Simulation summary

* GaN (gallium nitride), gallium-site manganese complexed with gallium-site indium, charge -1, spin 5/2, about Cs symmetry, nucleus: N with 2 Ga at 1.88 to 1.89 Å, 1 Mn at 2.06 Å and 1 In at 2.08 Å, 2.06 Å from the atom with the most spin: DD-PBE0 on HSE06 geometries isotropic ¹⁴N hyperfine coupling a 1.59 MHz, axial ¹⁴N hyperfine coupling b (A∥ = a + 2b) 0.34 MHz, quadrupole coupling eQVzz/h of ¹⁴N -1.39 MHz, net spin on the atom (in its Voronoi cell) 0.077 electrons
* WS2 monolayer, one impact of a neutral 5 eV Cl atom, normal incidence, on a line 0.49 Å from S at the top and 1.42 Å from W 1.6 Å below the top, slab at 0 K, depth measured down from the highest host atom, negative above it: r²SCAN molecular dynamics (remark: one trajectory, not a mean) kinetic energy of the projectile (at 95.9 fs) 1.84 eV, kinetic energy of the projectile (at 115 fs) 1.96 eV, kinetic energy of the projectile (at 135.1 fs) 1.68 eV
* Ir(111) slab with a p(2×2) array of O adatoms in threefold fcc positions (¼ monolayer), Br atom (bonded to 3 Ir of the surface) of reacted TiBr4 (split into Br3Ti (on Ir and O) and Br (on Ir)), 0.98 nm⁻² coverage: PBEsol ΔSCF on r²SCAN+rVV10 geometries (remark: not checked against measurements; other products may be lower) core-level Br 3d5/2 binding-energy shift (relative to Br bonded to Ti in gaseous TiBr4, after adding the adsorbate-free surface's work function) -1.21 eV
* Ge(100)-(2×1):H with one H per dimer atom, etch step (*Ge)2(*GeH)Ge(CH3) + H2O(g) → (*Ge)2Ge(CH3)(OH) + *GeH2 (H2O breaking the Ge-Ge dimer bond), in-plane cell area of 1.28 nm²: r²SCAN+rVV10 (remark: its k-points omit Γ, so the gap may be too wide) highest occupied level of the slab (before the step, relative to vacuum) -4.78 eV, lowest unoccupied level of the slab (before the step, relative to vacuum) -3.39 eV
* reaction MoCp2Cl2(g) + 2 CH3CH2OH(g) → Mo(s) + 2 CpH(g) + 2 CH3CHO(g) + 2 HCl(g): optB88-vdW//rev-vdW-DF2 (remark: this method missed its lab check, putting depositions too far uphill) electronic reaction energy 3.01 eV, reaction free energy with each gas at 1 bar (200 °C) 0.21 eV, reaction free energy with each gas at 1 bar (300 °C) -0.27 eV, reaction free energy with each gas at 1 bar (400 °C) -0.75 eV
* hydroxylated m-ZrO2(-111) surface with 4.5 nm⁻² of bridging OH, reaction O-H* + HfCp(NMe2)3 → O-Hf(C5H5)(NMe2)2* + HNMe2 (first ligand exchange), simulation cell of area 1.33 nm²: RPBE//r²SCAN+rVV10 (remark: not checked against measurements; includes a rearrangement of the surface) adsorption energy before reaction (negative if bound) 1.22 eV
* α-Al2O3 [R-3c], Tc on Al's site, charge 0, spin 1, about C1 symmetry, nucleus: Al with 6 O at 1.83 to 1.98 Å, 3.27 Å from the atom with the most spin: r²SCAN on HSE06 geometries quadrupole coupling eQVzz/h of ²⁷Al 2.28 MHz, net spin on the atom (in its Voronoi cell) 0.004 electrons
* a-InZnO (In:Zn = 5:1), O atom (neighbours Zn at 2.00 Å (which has 4 O), In at 2.03 Å (5 O), In at 2.23 Å (6 O), In at 2.39 Å (6 O); 2.11 Å from the defect) at an O vacancy (charge +2; the missing O was bonded to 4 In; nearest metals In at 1.8 Å, In at 2.4 Å, In at 2.9 Å, In at 3.0 Å and Zn at 3.2 Å), smeared by 1 eV, energy axis anchored to the peak position measured for ZnO: LAK with a full core hole on r²SCAN geometries (remark: not checked against measurements; a learned potential made the glass) peak cross-section of the O K-edge absorption (1st of 2 peaks) 0.99 Mb, peak cross-section of the O K-edge absorption (2nd of 2 peaks) 0.67 Mb
* Ti5Si3 [P63/mcm], F trapped at a vacancy of Ti, the lowest of the inequivalent Ti sites, F next to 5 Ti: r²SCAN Bader charge of F -0.85 e, Bader volume of F 10.8 Å³
* MoBr4 adsorbed on Si-terminated Mo3Si(110) precovered with 7.4 CH3 per nm², 1.35 nm² cell: rev-vdW-DF2 (remark: the layer has a lower arrangement that the search missed) longest Mo-Br bond length within the adsorbate 2.40 Å
* interstitial metal atom, Ti, in organosilicate low-k dielectric (SiCOH) with [CH3]/[Si] = 2/3, EF − E_VBM = Eg/2: HSE06 on r²SCAN geometries (remark: not checked against measurements; the glass is a bond-switching model; a higher charge may be more stable) most stable charge state 1 e
* one H solute atom at a substitutional site 4.0 Å under the FM Co(0001) surface, side-of-vacancy site for H, vacancy formation energy included: rev-vdW-DF2 height of H above the clean surface's top atoms -4.22 Å, displacement of H from the lattice site 1.08 Å, distance from H to the nearest Co 1.69 Å, Bader charge of H -0.19 e, change in the slab's magnetic moment -1.9 μB, largest displacement of a host atom 0.05 Å
* a-InGaO (In:Ga = 1:5), O atom (bonded to 1 In and 2 Ga; 2.90 Å from the defect) at an O vacancy (charge +2; the missing O was bonded to 3 Ga; nearest metals Ga at 1.7 Å, Ga at 2.1 Å, Ga at 2.2 Å, Ga at 2.5 Å and Ga at 3.3 Å): r²SCAN (remark: not checked against measurements; a learned potential made the glass; without the cell's charged background, about 0.2 eV higher per unit of positive charge; with the core hole its sign may differ) initial-state O 1s binding-energy shift (relative to its element's mean in the defect-free film) 0.37 eV, initial-state O 1s binding-energy shift (relative to the same atom without the defect) 0.44 eV
* bare InP(110), etch step CHF3(g) → CHF2 (on 1 P) + F (on 1 In) (CHF3 breaking its C-F bond), 1.47 nm² cell: transition-state theory on RPBE//r²SCAN+rVV10 (remark: not checked against measurements) log10 of the rate of crossing the barrier in s⁻¹ (from the gas at 1 Torr, per free site, 25 °C) -25.2, log10 of the rate of crossing the barrier in s⁻¹ (from the gas at 1 Torr, per free site, 250 °C) -13.6, log10 of the rate of crossing the barrier in s⁻¹ (from the gas at 1 Torr, per free site, 600 °C) -7.2
* O vacancy near the interface of SiO2 on Si3N4 (model 2), at a depth of 5.4 Å in amorphous SiO2 from interface 1, 2-fold coordinated by Si: HSE (remark: one site in one model; the carrier is trapped on other atoms nearby; its rebonding leaves an atom further out short of a bond; this method missed its lab check) isotropic Si-29 hyperfine coupling of the atom with the most spin (charge state +1) -1255.2 MHz
* amorphous InGaZnO4 quenched at 3 K/ps, O atom (bonded to 2 In, 1 Ga and 1 Zn at 1.90 to 2.15 Å), quenched, defect-free, sample ID 6: r²SCAN (remark: such values missed their lab check; a learned potential made the glass) quadrupole coupling C_Q of ¹⁷O -2.07 MHz, field-gradient asymmetry η 0.40
* the gas-phase dissociation Cr(C2H4)(CO)4⁺ → Cr(C2H4)(CO)3⁺ + CO: ωB97M-V//ωB97X-D3(BJ) (remark: not checked against measurements; far from the other functionals; the double hybrid and the other functionals disagree; a ground state's spin is unsure) dissociation energy at 0 K 0.43 eV
* 2H-MoSe2 [P63/mmc], Cu on Mo's site: r²SCAN+rVV10 with HSE06 band edges (remark: such peaks were too low in GaN; this method missed its lab check on levels) emission peak if radiative (electron capture at charge 0) 0.82 eV
* a shorted capacitor of tetragonal (P4mm) PbTiO3 (001) on SrO-ended SrRuO3(001) and under SrO-ended SrVO3(001), 17 cation planes thick, ending in TiO2, cubic perovskite SrRuO3 and cubic perovskite SrVO3 strained to fit the film, abrupt single-domain model, polarized away from the top interface, reached by spontaneous reversal from the opposite polarity, planes counted from the interface that the polarization points away from: r²SCAN+rVV10 (remark: not checked against measurements) mean cation Bader charge in cation plane 1 2.30 e, mean cation Bader charge in cation plane 2 1.43 e, mean cation Bader charge in cation plane 3 2.31 e, mean cation Bader charge in cation plane 4 1.44 e, mean cation Bader charge in cation plane 5 2.31 e, mean cation Bader charge in cation plane 6 1.44 e
* oxygen vacancy in amorphous mixed In–Nb oxide, metal ratio In:Nb = 5:1, averaged over sites: DD-PBE0 (remark: a learned potential made the glass; not checked against measurements; single trapped electrons weren't searched, and may be lower in hybrids; some of its traps are shallow in r2SCAN, and may ionise in a larger cell; at some sites another trap is over 1 eV lower) transition level below conduction band (+2/0) 0.02 eV, transition level below conduction band (+2/0, after any downhill hop at each charge) -0.02 eV
* 3C-silicon carbide, carbon-site indium, +2 charge state with 3 unpaired e⁻: HSE06 (partly with r²SCAN force constants) + T-matrix (remark: not checked against measurements; the defect's scattering is probably a little low; a charged defect's resonance can depend on the cell's size; leaves out scattering by the defect's spin or reorientation; from a small supercell, whose images affect the defect strongly) lowest resonant phonon-scattering frequency (sharp or broad, from the scattering phase shifts) 2.9 THz
* gaseous AsH2(NiPr2), name: (diisopropylamino)arsine: ωB97M-V//ωB97X-D3(BJ) (remark: not checked against measurements) vertical ionization energy 7.88 eV
* a-InGaO (In:Ga = 2:1), O atom (bonded to 3 In and 1 Ga; 3.86 Å from the defect) at an O vacancy holding one H (charge +1; as H on metal; the missing O was bonded to 4 In; nearest metals In at 2.0 Å, In at 2.2 Å, In at 2.3 Å, In at 2.6 Å and In at 3.6 Å): LAK on r²SCAN geometries (remark: such values missed their lab check; a learned potential made the glass) quadrupole coupling C_Q of ¹⁷O -1.77 MHz
* bare GaAs(110) surface, surface As atom (bonded to 3 Ga and As; 0.2 Å below the adsorbate-free surface's top heavy atom) beside reacted SF6 (split into F3S (with no bond to the surface) and 3 × F (on Ga)), 0.74 nm⁻² coverage: PBEsol ΔSCF on r²SCAN+rVV10 geometries (remark: its lab check passed, but had no case like this; its calibration, in a metal, may not carry over; other products may be lower) core-level As 3d5/2 binding energy (from the vacuum level of the adsorbate-free surface, calibrated to one measured line) 46.01 eV